First-principles data

At the HSE06 on r2SCAN geometries level, an O atom (bonded to 1 In and 3 Zn; 3.83 Å from the defect) at an O vacancy (charge 0; the missing O was bonded to 2 In and 2 Zn; nearest metals In at 1.5 Å, Zn at 2.0 Å, In at 2.5 Å, Zn at 2.5 Å and Zn at 3.3 Å) in indium zinc oxide (amorphous, 1 In per 5 Zn) (remark: such values missed their lab check; a learned potential made the glass; includes a lasting rearrangement of the glass) shows a ¹⁷O NMR quadrupolar coupling parameter C_Q of -1.37 MHz.

According to LAK on r2SCAN geometries, an O atom (bonded to 1 In and 3 Zn; 2.67 Å from the defect) (the lower in coupling of 2 such) at an O vacancy with one H 4.2 Å away (charge -1; as H on metal; the missing O was bonded to 4 Zn; the metals nearest to the vacant site are Zn at 1.5 Å, Zn at 1.7 Å, In at 2.1 Å, Zn at 2.7 Å and Zn at 3.3 Å) in amorphous In-Ga-Zn-O (In:Ga:Zn = 1:1:4) (remark: such values missed their lab check; a learned potential made the glass; it may ionize in a larger cell; metals trap two of the electrons, and in HSE06 such forms are almost never as stable as charge +1) has a ¹⁷O NMR quadrupolar coupling parameter C_Q of 1.52 MHz.

At the HSE06 on r2SCAN geometries level, an O atom (bonded to 2 In and 1 Ga; to 3 In without the defect; 3.18 Å from the defect) at interstitial H (charge -1; as a hydroxyl; nearest metals In at 2.8 Å, In at 2.8 Å, In at 3.0 Å, In at 3.0 Å and In at 3.2 Å) in amorphous In-Ga oxide (In:Ga = 2:1) (remark: such values missed their lab check; a learned potential made the glass; metals trap two of the electrons, and in HSE06 such forms are almost never as stable as charge +1; includes a lasting rearrangement of the glass) shows a ¹⁷O NMR quadrupolar coupling parameter C_Q of 3.87 MHz.

According to HSE06 on r2SCAN geometries, an O atom (bonded to 1 Ga and 2 Zn; 2.59 Å from the defect) at interstitial H (charge -1; as a hydroxyl; nearest metals In at 2.5 Å, In at 2.5 Å, Zn at 2.9 Å, In at 2.9 Å and Zn at 3.0 Å) in amorphous In-Ga-Zn-O (In:Ga:Zn = 2:1:3) (remark: such values missed their lab check; a learned potential made the glass; metals trap two of the electrons, and in HSE06 such forms are almost never as stable as charge +1; includes a lasting rearrangement of the glass) has a ¹⁷O NMR quadrupolar coupling parameter C_Q of 4.28 MHz.

According to HSE06 on r2SCAN geometries, an O atom (bonded to 2 Ga and 1 Zn; 3.19 Å from the defect) at an O vacancy (charge +2; the missing O was bonded to 2 Ga and 2 Zn; nearest metals Ga at 2.1 Å, Ga at 2.3 Å, Zn at 2.4 Å, Zn at 2.7 Å and Ga at 3.6 Å) in gallium zinc oxide (amorphous, 2 Ga per 1 Zn) (remark: such values missed their lab check; a learned potential made the glass) has a ¹⁷O NMR quadrupolar coupling parameter C_Q of 3.79 MHz.

At the LAK on r2SCAN geometries level, an O atom (bonded to 3 Ga and 1 Zn; 2.35 Å from the defect) at interstitial H (charge -1; as H on metal; nearest metals In at 1.8 Å, Ga at 2.2 Å, Ga at 2.5 Å, Ga at 2.7 Å and In at 2.8 Å) in amorphous In-Ga-Zn-O (In:Ga:Zn = 1:4:1) (remark: such values missed their lab check; a learned potential made the glass; usually not the lowest form at this charge; includes a lasting rearrangement of the glass) shows a ¹⁷O NMR quadrupolar coupling parameter C_Q of -3.92 MHz.

At the HSE06 on r2SCAN geometries level, an O atom (bonded to 3 In and 1 Zn; 3.17 Å from the defect) at an O vacancy (charge +2; the missing O was bonded to 2 In and 2 Zn; nearest metals Zn at 2.2 Å, In at 2.3 Å, In at 2.5 Å, Zn at 2.5 Å and In at 3.4 Å) in amorphous In-Ga-Zn-O (In:Ga:Zn = 10:1:1) (remark: such values missed their lab check; a learned potential made the glass) shows a ¹⁷O NMR quadrupolar coupling parameter C_Q of -1.77 MHz.

At the HSE06 on r2SCAN geometries level, an O atom (bonded to 1 Ga and 3 Zn; 3.93 Å from the defect) at an O vacancy holding one H (charge -1; as H on metal; the missing O was bonded to 1 Ga and 3 Zn; nearest metals Ga at 1.6 Å, Zn at 1.7 Å, Zn at 2.1 Å, Zn at 2.2 Å and Zn at 3.0 Å) in gallium zinc oxide (amorphous, 1 Ga per 5 Zn) (remark: such values missed their lab check; a learned potential made the glass; it may ionize in a larger cell; metals trap two of the electrons, and in HSE06 such forms are almost never as stable as charge +1) shows a ¹⁷O NMR quadrupolar coupling parameter C_Q of -3.81 MHz.

According to r2SCAN, an O atom (bonded to 2 Ga and 1 Zn; 3.20 Å from the defect) at an O vacancy (charge 0; the missing O was bonded to 1 Ga and 2 Zn; nearest metals Ga at 1.5 Å, Zn at 1.6 Å, Zn at 1.8 Å, Zn at 2.9 Å and Zn at 3.8 Å) in gallium zinc oxide (amorphous, 1 Ga per 1 Zn) (remark: such values missed their lab check; a learned potential made the glass) has a ¹⁷O NMR quadrupolar coupling parameter C_Q of 5.05 MHz and an electric-field-gradient (EFG) asymmetry η of 0.39.

At the r2SCAN level, an O atom (bonded to 2 In, 1 Ga and 1 Zn; 3.38 Å from the defect) at an O vacancy holding one H (charge +1; as H on metal; the missing O was bonded to 2 In, 1 Ga and 1 Zn; nearest metals Ga at 1.8 Å, Zn at 2.1 Å, In at 2.2 Å, In at 2.5 Å and In at 3.4 Å) in amorphous In-Ga-Zn-O (In:Ga:Zn = 3:2:1) (remark: such values missed their lab check; a learned potential made the glass) shows a ¹⁷O NMR quadrupolar coupling parameter C_Q of 1.60 MHz and an electric-field-gradient (EFG) asymmetry η of 0.85.

According to r2SCAN, an O atom (bonded to 2 In and 1 Zn; 2.97 Å from the defect) at an O vacancy with one H 2.2 Å away (charge -1; as H on metal; the missing O was bonded to 1 In, 1 Ga and 2 Zn; the metals nearest to the vacant site are Zn at 1.4 Å, Ga at 1.5 Å, Zn at 2.0 Å, In at 2.4 Å and Zn at 3.4 Å) in amorphous In-Ga-Zn-O (In:Ga:Zn = 4:2:3) (remark: such values missed their lab check; a learned potential made the glass; it may ionize in a larger cell; metals trap two of the electrons, and in HSE06 such forms are almost never as stable as charge +1) has a ¹⁷O NMR quadrupolar coupling parameter C_Q of 5.25 MHz and an electric-field-gradient (EFG) asymmetry η of 0.56.

At the r2SCAN level, an O atom (bonded to 1 In and 3 Zn; 3.67 Å from the defect) at interstitial H (charge -1; as H on metal; nearest metals In at 1.8 Å, Zn at 2.5 Å, Zn at 2.6 Å, Zn at 2.7 Å and Zn at 3.2 Å) in indium zinc oxide (amorphous, 1 In per 3 Zn) (remark: such values missed their lab check; a learned potential made the glass; usually not the lowest form at this charge; the sign means little, as η is near 1) shows a ¹⁷O NMR quadrupolar coupling parameter C_Q of -1.54 MHz and an electric-field-gradient (EFG) asymmetry η of 0.91.

At the LAK on r2SCAN geometries level, an O atom (bonded to 1 Ga and 3 Zn; 3.36 Å from the defect) at interstitial H (charge -1; as a hydroxyl; nearest metals Ga at 2.5 Å, Zn at 2.6 Å, Zn at 2.7 Å, Zn at 2.8 Å and Ga at 2.8 Å) in gallium zinc oxide (amorphous, 1 Ga per 2 Zn) (remark: such values missed their lab check; a learned potential made the glass; metals trap two of the electrons, and in HSE06 such forms are almost never as stable as charge +1) shows a ¹⁷O NMR quadrupolar coupling parameter C_Q of 3.05 MHz.

At the LAK on r2SCAN geometries level, an O atom (bonded to 1 In, 1 Ga and 1 Zn; to 1 In, 1 Ga and 2 Zn without the defect; 3.37 Å from the defect) at interstitial H (charge -1; as a hydroxyl; nearest metals Zn at 2.5 Å, Zn at 2.6 Å, In at 2.8 Å, Ga at 2.9 Å and Zn at 3.1 Å) in amorphous InGaZnO4 of low density (5.24 g/cm³) (remark: such values missed their lab check; a learned potential made the glass; the structure isn't a minimum in HSE06; metals trap two of the electrons, and in HSE06 such forms are almost never as stable as charge +1) shows a ¹⁷O NMR quadrupolar coupling parameter C_Q of 4.04 MHz.

According to r2SCAN with semicore states, an O atom (bonded to 2 Ga and 1 Zn at 1.85 to 1.92 Å) in amorphous Ga-Zn oxide (Ga:Zn = 5:1) (defect-free, quenched sample 4) (remark: such values missed their lab check; a learned potential made the glass) has a ¹⁷O NMR quadrupolar coupling parameter C_Q of 4.69 MHz.

According to r2SCAN with semicore states, an O atom (bonded to 3 In and 1 Zn at 2.02 to 2.30 Å) in amorphous In-Zn oxide (In:Zn = 1:2) (defect-free, quenched sample 3) (remark: such values missed their lab check; a learned potential made the glass) has a ¹⁷O NMR quadrupolar coupling parameter C_Q of 2.98 MHz.